First-principles data

At the rev-vdW-DF2 level, BiMg$_{2}$GaTe$_{2}$ (P6$_{3}$/mmc) shows a net magnetic moment μ of 0.00 μB per atom.

At the r²SCAN level, FeCN2 (P63/mmc) shows a net magnetic moment μ of 0.00 μB per atom.

According to r2SCAN+rVV10, NaCaP (P4/nmm) has a net magnetic moment μ of 0.00 μB per atom.

At the r2SCAN+rVV10 level, CsLiTeO$_{3}$ (R3m) shows a net magnetic moment μ of 0.00 μB per atom.